Relaxed structures from a DFT study of these cases:
- an O vacancy with 2 N in place of 2 O beside it near the interface of amorphous Al2O3 on ZnO(11-20)
- an O vacancy near the interface of amorphous Al2O3 on ZnO(11-20)

They can include metastable forms and reference structures, such as a clean host or a free molecule. Learned potentials proposed many of the starting structures, and made any amorphous part.

A periodic cell (Al50N2O136Zn64), relaxed in r2SCAN:
252
Lattice="11.2082 0 0 0 10.4233 0 0 0 24.4161" pbc="T T T"
Zn 7.513 2.723 0.265
O 3.929 7.183 0.538
O 9.696 1.747 0.61
Zn 3.822 5.183 0.633
O 7.566 10.079 0.591
Zn 9.559 10.219 0.607
O 7.546 4.644 0.698
Zn 1.862 2.64 0.802
O 1.864 4.643 0.772
Zn 1.981 7.938 0.785
Zn 7.639 7.959 0.834
O 1.987 9.839 0.811
Zn 3.735 0.09 0.939
O 3.777 2.098 0.854
O 9.475 7.308 0.877
Zn 9.301 5.276 0.98
O 6.732 2.116 2.182
Zn 6.738 0.158 2.301
Zn 10.357 2.553 2.264
O 4.734 4.677 2.296
Zn 6.64 5.24 2.257
Zn 4.831 7.837 2.265
O 4.885 9.827 2.334
Zn 1.038 0.01 2.364
O 1.048 1.997 2.409
Zn 4.888 2.711 2.394
O 10.414 4.549 2.399
O 6.687 7.235 2.374
O 10.393 9.797 2.355
Zn 1.041 5.257 2.488
O 1.135 7.208 2.453
Zn 10.491 7.845 2.462
Zn 7.626 2.661 3.844
O 9.484 1.997 3.934
O 7.595 4.632 3.916
O 3.929 7.24 3.924
O 7.625 9.824 3.893
Zn 3.923 0.015 3.959
Zn 9.49 0.02 3.966
O 3.924 1.999 3.951
Zn 2.048 2.607 3.99
O 2.038 4.586 4.019
Zn 9.469 5.204 4.026
Zn 3.886 5.264 3.966
O 9.502 7.183 4.03
Zn 7.637 7.84 3.978
Zn 2.065 7.872 4.039
O 2.05 9.84 3.983
Zn 6.733 0.012 5.54
O 6.729 1.991 5.494
Zn 10.456 2.608 5.531
Zn 1.108 0.009 5.596
O 1.116 1.986 5.608
Zn 4.866 2.626 5.563
O 4.838 4.605 5.56
O 10.451 4.584 5.613
Zn 1.105 5.217 5.638
Zn 6.711 5.228 5.554
O 1.129 7.195 5.64
O 6.729 7.204 5.611
Zn 4.865 7.827 5.565
Zn 10.462 7.813 5.628
O 4.868 9.802 5.555
O 10.455 9.792 5.561
Zn 7.686 2.587 7.106
O 7.675 4.562 7.134
O 7.683 9.777 7.136
O 3.94 1.976 7.174
O 9.553 1.96 7.163
Zn 2.074 2.603 7.213
O 2.06 4.577 7.233
Zn 3.921 5.21 7.196
O 3.954 7.188 7.201
Zn 2.082 7.814 7.247
Zn 7.689 7.804 7.219
O 2.072 9.79 7.188
Zn 3.936 10.42 7.166
Zn 9.546 10.405 7.2
Zn 9.541 5.183 7.268
O 9.552 7.165 7.253
O 6.768 1.914 8.726
Zn 10.51 2.613 8.747
Zn 4.923 2.593 8.763
O 4.892 4.568 8.787
Zn 6.762 5.178 8.761
Zn 4.918 7.798 8.809
O 10.504 9.732 8.783
O 4.893 9.769 8.755
Zn 1.135 10.414 8.802
Zn 6.766 10.363 8.78
O 1.171 1.973 8.86
O 10.476 4.575 8.888
Zn 1.138 5.17 8.878
O 1.191 7.153 8.883
O 6.785 7.156 8.867
Zn 10.524 7.756 8.853
O 9.6 1.858 10.328
Zn 7.767 2.551 10.265
O 7.712 4.513 10.3
O 7.737 9.667 10.329
Zn 3.94 10.417 10.34
O 4.029 1.975 10.391
Zn 2.173 2.601 10.445
Zn 4.023 5.186 10.429
O 2.092 9.739 10.365
Zn 9.576 10.31 10.419
O 2.153 4.579 10.451
O 9.659 7.119 10.518
O 4.051 7.167 10.465
Zn 7.772 7.652 10.476
Zn 2.172 7.773 10.456
Zn 9.542 5.122 10.643
Zn 10.747 2.372 11.806
O 4.9 9.783 11.916
O 6.813 2.385 12.019
O 10.709 4.331 12.025
O 1.386 1.825 12.124
Zn 4.852 2.56 12.083
O 4.97 4.617 12.097
Zn 4.946 7.715 12.138
Zn 10.546 7.713 12.129
Zn 6.804 9.732 12.052
O 10.533 9.774 12.068
Zn 1.253 10.284 12.075
Zn 6.946 4.64 12.172
Zn 1.27 5.129 12.17
O 1.28 7.178 12.209
O 6.929 7.685 12.358
N 8.373 5.34 13.147
O 2.649 9.456 13.22
O 8.031 0.045 13.306
Al 7.782 1.808 13.332
O 9.468 2.233 13.305
O 3.769 1.632 13.416
O 2.534 4.18 13.358
O 3.769 6.823 13.447
Al 4.163 10.337 13.504
Al 4.05 5.058 13.61
Al 2.287 7.799 13.584
Al 2.203 2.434 13.728
Al 9.867 4.481 13.69
Al 8.008 6.999 13.681
Al 9.642 9.767 13.727
N 9.665 7.916 13.957
O 0.186 5.471 14.335
O 0.618 2.884 14.423
O 5.484 9.89 14.496
O 10.935 0.241 14.577
O 4.964 4.181 14.828
O 6.939 1.861 14.873
Al 10.389 2.006 14.858
Al 10.987 7.048 14.951
O 1.187 8.156 14.987
O 9.523 3.698 15.247
Al 6.859 0.068 15.33
Al 1.291 4.354 15.387
O 7.468 7.315 15.395
O 2.328 0.409 15.712
O 2.767 5.539 15.699
Al 0.917 9.872 15.684
O 8.625 9.864 15.66
O 2.521 3.017 15.862
Al 6.243 3.145 15.934
Al 3.851 4.123 16.248
Al 8.865 8.031 16.24
O 6.848 4.817 16.295
O 4.951 7.669 16.357
Al 6.288 6.485 16.477
O 10.257 6.894 16.527
O 10.059 1.727 16.602
Al 3.16 1.5 16.848
O 4.709 2.612 16.87
Al 9.936 3.501 16.915
O 0.303 4.405 16.916
O 6.387 0.013 17.047
Al 3.432 6.712 17.005
Al 9.438 0.123 17.176
O 11.067 9.698 17.197
O 7.322 2.727 17.388
O 4.533 5.333 17.492
Al 5.02 9.093 17.626
O 1.708 6.813 17.723
O 3.922 0.039 17.819
O 8.736 8.727 17.867
Al 7.397 4.564 17.96
Al 0.132 5.952 17.966
O 7.107 6.53 18.091
Al 7.002 1.232 18.23
O 9.175 4.473 18.214
O 2.156 1.603 18.444
O 3.86 7.873 18.436
O 8.653 0.729 18.663
O 2.764 4.153 18.909
Al 7.54 8.024 18.945
Al 11.057 9.003 18.862
Al 1.316 3.052 19.116
Al 4.483 4.501 19.084
O 10.673 7.276 19.143
Al 2.822 0.124 19.178
Al 2.328 7.655 19.151
O 6.115 9.083 19.163
O 10.831 2.406 19.305
O 6.227 4.127 19.266
O 1.599 9.246 19.29
O 0.383 4.771 19.434
Al 9.965 3.976 19.792
O 6.277 1.455 19.928
Al 9.678 1.272 20.1
O 10.383 9.953 20.204
O 8.645 2.783 20.347
Al 6.961 3.112 20.549
O 2.153 6.662 20.507
Al 5.712 10.241 20.46
O 8.131 7.695 20.563
Al 2.269 4.822 20.678
Al 9.791 6.949 20.672
O 3.901 10.297 20.65
O 4.153 4.757 20.819
O 1.712 3.04 20.893
O 9.472 5.231 20.973
O 6.858 4.374 21.831
O 11.015 7.643 21.789
O 6.632 9.647 21.854
O 1.377 0.159 22.047
O 10.16 1.194 21.978
Al 10.874 9.929 21.969
Al 5.266 5.085 22.127
Al 1.633 1.966 22.225
O 5.449 6.844 22.179
Al 1.59 7.105 22.164
Al 7.092 7.778 22.162
Al 3.132 10.116 22.339
O 1.797 5.282 22.381
Al 8.624 4.942 22.564
O 2.924 8.277 22.553
O 3.296 1.586 22.721
O 8.457 6.789 22.856
O 8.769 3.288 23.137
Al 10.12 2.274 23.392
Al 4.565 7.933 23.428
O 0.676 2.771 23.526
O 4.611 4.18 23.526
O 10.151 9.233 23.454
O 6.115 1.585 23.632
O 10.289 5.319 23.641
Al 10.211 7.372 23.584
O 4.506 9.822 23.578
Al 6.353 10.175 23.615
Al 4.544 2.404 23.677
Al 0.831 5.097 23.801
O 6.372 8.263 23.842
O 0.861 7.003 23.937

A periodic cell (Al50N2O136Zn64, charge +2), relaxed in HSE06:
252
Lattice="11.2082 0 0 0 10.4233 0 0 0 24.4161" pbc="T T T"
Zn 7.505 2.625 0.276
O 3.926 7.102 0.542
O 9.636 1.682 0.611
Zn 3.833 5.095 0.635
O 7.545 9.975 0.592
Zn 9.536 10.146 0.579
Zn 1.859 2.563 0.809
O 7.547 4.516 0.766
O 1.869 4.569 0.785
O 9.466 7.212 0.842
Zn 1.983 7.871 0.766
Zn 7.631 7.868 0.842
O 1.99 9.774 0.777
Zn 3.743 0.005 0.944
O 3.772 2.011 0.862
Zn 9.296 5.178 0.908
O 6.716 2.034 2.227
Zn 10.352 2.5 2.247
Zn 6.73 0.085 2.299
O 4.738 4.614 2.311
Zn 6.647 5.167 2.293
Zn 4.837 7.766 2.265
O 10.393 9.733 2.321
Zn 1.04 10.372 2.331
O 1.039 1.934 2.421
Zn 4.88 2.648 2.392
O 10.417 4.498 2.364
O 1.136 7.158 2.443
O 6.691 7.166 2.393
Zn 10.486 7.779 2.41
O 4.878 9.756 2.35
Zn 1.044 5.204 2.481
O 9.488 1.959 3.933
Zn 7.63 2.619 3.854
O 3.94 7.2 3.946
O 7.635 9.787 3.911
Zn 9.501 10.406 3.92
O 3.929 1.965 3.982
Zn 2.052 2.569 3.977
O 2.056 4.548 4.011
O 7.609 4.59 3.973
Zn 3.904 5.222 3.973
Zn 9.479 5.173 3.969
O 9.513 7.153 4.011
Zn 2.077 7.838 4.006
Zn 7.646 7.802 3.979
O 2.059 9.806 3.967
Zn 3.934 10.403 3.963
Zn 6.749 0.012 5.534
O 6.747 1.992 5.55
Zn 10.471 2.6 5.497
O 10.476 9.792 5.54
Zn 1.131 0.005 5.564
O 1.13 1.981 5.629
Zn 4.881 2.62 5.564
O 4.867 4.599 5.592
O 10.477 4.578 5.571
Zn 1.134 5.213 5.603
Zn 6.737 5.219 5.594
O 1.148 7.192 5.638
O 6.749 7.198 5.641
Zn 4.886 7.82 5.556
Zn 10.485 7.815 5.573
O 4.887 9.797 5.577
Zn 9.565 0.015 7.138
Zn 7.705 2.628 7.127
Zn 3.967 0.023 7.168
O 3.972 2.004 7.22
O 9.568 1.992 7.164
Zn 2.106 2.627 7.194
O 2.116 4.601 7.205
O 7.697 4.608 7.241
Zn 3.979 5.239 7.214
Zn 9.56 5.239 7.157
O 3.986 7.218 7.233
O 9.575 7.212 7.236
Zn 2.116 7.845 7.204
Zn 7.709 7.839 7.216
O 2.101 9.822 7.185
O 7.701 9.816 7.17
Zn 10.543 2.66 8.697
Zn 6.796 0.037 8.767
Zn 1.173 0.056 8.767
O 6.823 2.019 8.817
Zn 4.957 2.659 8.771
O 4.954 4.634 8.848
O 10.534 4.63 8.778
Zn 1.204 5.251 8.791
Zn 4.959 7.867 8.802
Zn 10.555 7.85 8.792
O 4.936 9.843 8.791
O 10.525 9.825 8.768
O 1.196 2.04 8.893
Zn 6.809 5.257 8.858
O 1.213 7.23 8.88
O 6.828 7.231 8.918
Zn 9.593 0.04 10.341
Zn 4 0.084 10.366
O 9.607 2.024 10.362
O 4.092 2.07 10.448
Zn 2.242 2.676 10.419
Zn 7.761 2.713 10.358
O 2.225 4.65 10.376
Zn 9.588 5.255 10.35
Zn 2.247 7.908 10.388
O 7.742 9.807 10.408
O 2.143 9.87 10.36
Zn 4.101 5.282 10.473
O 9.642 7.227 10.478
O 4.106 7.258 10.489
Zn 7.773 7.836 10.496
O 7.721 4.679 10.566
Zn 10.775 2.509 11.764
O 10.685 4.528 11.834
Zn 1.316 5.345 11.947
Zn 6.788 0.039 11.956
Zn 10.599 7.894 12.019
O 4.961 9.853 11.973
O 10.559 9.948 11.988
O 6.871 2.071 12.064
Zn 4.955 2.707 12.106
O 1.322 7.341 12.129
Zn 1.298 10.396 12.053
O 1.368 1.961 12.213
O 5.033 4.725 12.212
Zn 4.987 7.847 12.154
Zn 7.005 5.199 12.359
O 6.947 7.238 12.418
O 2.442 4.358 13.248
O 2.635 9.565 13.225
O 3.804 1.724 13.364
O 3.776 6.933 13.449
O 9.342 1.486 13.46
Al 7.808 2.372 13.526
Al 10.196 4.591 13.529
O 7.754 9.783 13.527
Al 4.146 10.42 13.53
N 8.346 4.168 13.582
Al 2.292 7.9 13.56
Al 9.641 9.985 13.596
Al 2.32 2.617 13.663
Al 3.985 5.173 13.672
Al 7.853 7.987 13.757
N 9.694 8.053 13.787
O 0.081 3.268 14.144
O 0.221 5.756 14.118
O 11.111 0.158 14.598
O 5.31 9.908 14.644
Al 10.576 1.801 14.689
O 4.797 4.081 14.812
O 6.84 1.846 14.877
O 9 4.557 14.922
Al 10.913 7.24 14.874
O 1.219 8.179 14.995
Al 1.228 4.6 15.14
Al 6.801 0.031 15.319
O 2.203 3.088 15.448
O 7.509 7.543 15.465
O 2.753 5.567 15.58
Al 0.978 9.8 15.786
O 8.664 10.011 15.823
O 2.349 0.36 15.857
Al 5.994 3.084 15.921
Al 3.608 4.02 16.172
O 6.687 4.786 16.243
O 9.922 2.099 16.279
Al 6.371 6.517 16.428
O 4.945 7.551 16.407
Al 8.873 8.255 16.441
Al 9.697 3.862 16.498
O 0.045 4.676 16.502
O 10.238 7.123 16.46
O 4.4 2.507 16.771
Al 3.421 6.62 17.025
Al 9.563 0.516 17.08
Al 3.202 1.224 17.076
O 6.326 10.305 17.06
O 11.005 9.86 17.218
O 7.021 2.641 17.355
O 4.321 5.127 17.481
O 1.677 6.703 17.649
Al 4.986 8.949 17.701
Al 7.205 4.468 17.924
Al 0.094 5.929 17.878
O 8.986 4.353 18.025
O 3.912 10.311 18.014
O 7.06 6.451 18.07
O 8.81 8.623 18.131
Al 6.952 1.111 18.214
O 8.671 0.782 18.54
O 3.759 7.752 18.456
O 2.136 1.481 18.558
Al 10.754 8.932 18.817
O 2.677 4.025 19.032
Al 7.498 7.885 19.027
Al 4.38 4.405 19.105
O 0.216 4.567 19.072
O 10.672 7.151 19.123
Al 2.177 7.532 19.131
Al 1.24 2.942 19.215
O 6.077 8.939 19.2
O 10.797 2.234 19.333
O 6.116 4.031 19.262
O 1.436 9.121 19.253
Al 2.703 10.373 19.316
Al 9.861 3.831 19.594
O 6.249 1.318 19.913
Al 9.621 1.187 20.142
O 10.238 9.861 20.242
O 8.566 2.69 20.262
Al 6.894 3.007 20.524
O 2.047 6.497 20.481
Al 5.66 10.118 20.485
O 8.105 7.52 20.602
Al 9.788 6.801 20.658
O 3.854 10.162 20.71
Al 2.346 4.703 20.808
O 4.162 4.656 20.854
O 9.485 5.073 20.865
O 1.581 3.022 20.987
O 6.852 4.268 21.789
O 10.987 7.496 21.779
O 6.614 9.53 21.851
O 1.345 0.064 22.006
O 10.132 1.133 21.988
Al 10.823 9.868 21.967
Al 5.285 4.979 22.157
O 5.438 6.733 22.195
Al 1.566 7.015 22.161
Al 7.082 7.646 22.188
Al 1.585 1.862 22.263
Al 3.095 10.012 22.39
Al 8.648 4.818 22.474
O 1.886 5.225 22.464
O 2.904 8.172 22.546
O 3.256 1.488 22.733
O 8.454 6.63 22.839
O 8.746 3.203 23.114
Al 10.101 2.21 23.407
Al 4.556 7.832 23.427
O 10.12 9.137 23.425
O 4.625 4.067 23.536
O 6.096 1.474 23.633
O 0.658 2.625 23.579
O 10.317 5.203 23.592
Al 10.193 7.272 23.554
O 4.495 9.712 23.585
Al 6.342 10.066 23.612
Al 4.529 2.294 23.684
Al 0.849 5.064 23.835
O 6.372 8.155 23.838
O 0.836 6.94 23.936

A periodic cell (Al50N2O136Zn64, charge +1, net moment 1 μB), relaxed in HSE06:
252
Lattice="11.2082 0 0 0 10.4233 0 0 0 24.4161" pbc="T T T"
Zn 7.535 2.716 0.247
O 3.937 7.178 0.513
O 9.704 1.758 0.558
Zn 3.834 5.175 0.612
O 7.57 10.065 0.577
Zn 9.567 10.225 0.574
O 1.869 4.637 0.737
O 7.575 4.634 0.675
O 3.787 2.092 0.831
Zn 1.872 2.64 0.775
O 9.488 7.31 0.83
Zn 1.987 7.925 0.763
Zn 7.644 7.95 0.819
O 2 9.827 0.79
Zn 3.743 0.084 0.925
Zn 9.327 5.28 0.941
O 6.737 2.106 2.175
Zn 10.366 2.543 2.239
Zn 6.659 5.219 2.24
Zn 6.74 0.149 2.291
O 4.748 4.667 2.275
Zn 4.843 7.825 2.256
O 4.886 9.818 2.321
O 10.396 9.796 2.323
Zn 1.048 10.421 2.342
O 1.057 1.989 2.375
Zn 4.891 2.699 2.379
O 10.422 4.544 2.365
O 1.136 7.202 2.429
O 6.699 7.219 2.353
Zn 10.492 7.842 2.431
Zn 1.052 5.248 2.459
Zn 7.635 2.647 3.838
Zn 9.497 0.005 3.946
O 3.927 1.989 3.939
O 9.495 1.985 3.91
O 7.606 4.62 3.911
O 3.935 7.227 3.912
O 7.63 9.813 3.883
Zn 3.924 0.001 3.952
Zn 2.048 2.593 3.97
O 2.046 4.576 3.994
Zn 3.899 5.248 3.951
Zn 9.482 5.194 3.995
O 9.511 7.176 4.004
Zn 7.641 7.825 3.965
Zn 2.067 7.855 4.019
O 2.048 9.827 3.97
O 6.733 1.982 5.492
Zn 10.459 2.591 5.516
Zn 6.731 10.422 5.526
O 1.122 1.976 5.597
Zn 4.866 2.61 5.554
O 4.847 4.593 5.558
O 10.46 4.572 5.587
Zn 1.121 5.199 5.619
Zn 6.722 5.21 5.552
O 1.134 7.181 5.627
O 6.733 7.19 5.599
Zn 4.867 7.811 5.559
Zn 10.466 7.8 5.609
O 4.865 9.789 5.553
O 10.454 9.781 5.554
Zn 1.111 10.418 5.586
Zn 7.685 2.573 7.101
O 7.673 9.772 7.134
O 9.552 1.947 7.153
O 3.947 1.965 7.175
Zn 2.078 2.585 7.205
O 2.077 4.564 7.223
O 7.675 4.554 7.16
Zn 3.942 5.197 7.197
Zn 9.545 5.18 7.221
O 3.954 7.177 7.204
O 9.553 7.161 7.248
Zn 2.081 7.801 7.236
Zn 7.684 7.797 7.207
O 2.063 9.78 7.193
Zn 3.931 10.405 7.162
Zn 9.542 10.385 7.192
O 6.773 1.929 8.746
Zn 10.518 2.565 8.734
Zn 4.911 2.578 8.771
O 10.506 4.541 8.83
O 4.889 4.558 8.82
Zn 6.757 5.172 8.779
Zn 4.906 7.793 8.816
Zn 10.52 7.769 8.847
O 10.48 9.744 8.808
O 4.882 9.766 8.766
Zn 1.127 10.395 8.811
Zn 6.756 10.364 8.771
O 1.179 1.96 8.863
Zn 1.168 5.167 8.857
O 6.772 7.143 8.856
O 1.184 7.15 8.884
Zn 7.767 2.586 10.266
O 7.715 9.637 10.314
Zn 3.924 10.403 10.349
O 9.591 1.888 10.352
O 4.015 1.966 10.406
O 7.736 4.583 10.375
Zn 3.987 5.18 10.443
Zn 7.775 7.646 10.443
O 2.072 9.747 10.395
Zn 2.154 2.579 10.465
O 2.114 4.565 10.481
Zn 9.625 5.11 10.5
O 9.651 7.096 10.521
O 4.034 7.156 10.477
Zn 2.156 7.783 10.464
Zn 9.545 10.321 10.458
Zn 10.708 2.389 11.852
O 4.867 9.745 11.933
O 6.8 2.478 12.02
Zn 6.771 9.67 12.035
Zn 4.82 2.552 12.096
O 10.603 4.392 12.066
O 4.924 4.625 12.145
Zn 10.537 7.774 12.116
O 10.514 9.799 12.09
Zn 1.22 10.305 12.107
O 1.35 1.858 12.165
Zn 6.91 4.605 12.171
Zn 1.217 5.136 12.177
O 1.255 7.173 12.208
Zn 4.903 7.69 12.166
O 6.922 7.586 12.378
O 8.047 0.096 13.121
Al 7.747 1.811 13.309
O 2.612 9.45 13.257
O 3.733 1.63 13.423
O 9.417 2.337 13.374
O 2.461 4.216 13.435
N 8.293 5.234 13.378
O 3.712 6.825 13.483
Al 4.131 10.328 13.513
Al 3.999 5.073 13.639
Al 2.223 7.795 13.596
Al 2.169 2.436 13.801
Al 9.931 4.343 13.796
Al 7.983 7.045 13.756
Al 9.547 9.775 13.81
N 9.621 7.898 13.896
O 0.522 2.928 14.415
O 0.133 5.485 14.39
O 5.478 9.892 14.477
O 10.938 0.236 14.551
O 6.801 1.888 14.788
Al 10.351 1.949 14.911
O 4.949 4.255 14.882
Al 10.871 7.066 14.986
O 1.113 8.13 14.998
Al 6.811 0.12 15.338
O 9.506 3.672 15.385
Al 1.292 4.381 15.351
O 7.447 7.134 15.447
O 8.577 10.192 15.511
O 2.302 0.41 15.685
Al 0.898 9.858 15.662
O 2.517 2.991 15.755
O 2.747 5.535 15.769
Al 6.148 3.106 15.908
Al 3.797 4.131 16.274
O 4.913 7.658 16.346
O 6.849 4.722 16.406
Al 6.151 6.363 16.55
O 10.234 6.686 16.596
O 10.185 1.673 16.663
Al 3.124 1.483 16.827
Al 8.618 7.336 16.782
O 4.64 2.642 16.893
Al 10.115 3.417 16.989
O 0.429 4.355 16.97
Al 3.423 6.738 17.02
O 6.341 10.344 17.034
Al 9.428 0.038 17.089
O 11.089 9.65 17.168
O 7.237 2.497 17.319
O 4.615 5.39 17.483
Al 5.005 9.095 17.599
O 1.73 6.859 17.748
O 3.892 0.032 17.793
O 8.767 8.776 17.787
Al 7.47 4.139 17.918
O 7.28 6.785 17.943
Al 0.209 5.932 17.998
O 9.189 4.362 18.195
Al 6.983 1.063 18.268
O 2.16 1.623 18.419
O 3.906 7.872 18.464
O 8.664 0.669 18.638
O 2.806 4.183 18.839
Al 11.091 9.003 18.835
Al 7.566 8.232 18.982
Al 1.343 3.085 19.081
Al 4.531 4.486 19.053
O 10.659 7.279 19.121
Al 2.821 0.15 19.171
O 6.278 4.084 19.23
Al 2.373 7.684 19.178
O 6.111 9.193 19.18
O 10.852 2.429 19.274
O 1.621 9.259 19.289
O 0.401 4.778 19.446
Al 9.979 3.971 19.8
Al 9.702 1.26 20.047
O 6.285 1.45 19.953
O 10.411 9.952 20.175
O 8.652 2.765 20.294
O 2.178 6.658 20.498
O 8.14 7.753 20.548
Al 5.677 10.279 20.519
Al 6.98 3.09 20.573
O 3.882 10.324 20.648
Al 2.318 4.829 20.668
Al 9.783 6.961 20.665
O 1.772 3.05 20.845
O 4.196 4.75 20.774
O 9.454 5.239 20.932
O 6.863 4.374 21.807
O 11.028 7.624 21.763
O 10.174 1.21 21.925
O 6.63 9.649 21.858
Al 10.886 9.953 21.942
O 1.381 0.181 22.026
Al 5.28 5.084 22.111
Al 1.651 1.986 22.189
O 5.455 6.843 22.159
Al 1.597 7.099 22.153
Al 7.09 7.784 22.159
Al 3.12 10.121 22.345
O 1.828 5.278 22.358
Al 8.643 4.949 22.544
O 2.926 8.282 22.53
O 3.299 1.589 22.709
O 8.471 6.793 22.805
O 8.774 3.286 23.075
Al 10.13 2.284 23.345
Al 4.567 7.933 23.411
O 10.169 9.241 23.412
O 0.681 2.796 23.472
O 4.62 4.171 23.494
Al 10.231 7.379 23.547
O 6.122 1.578 23.612
O 10.299 5.314 23.591
O 4.51 9.819 23.559
Al 6.355 10.168 23.617
Al 4.554 2.397 23.663
Al 0.84 5.079 23.762
O 6.373 8.255 23.826
O 0.87 6.99 23.905
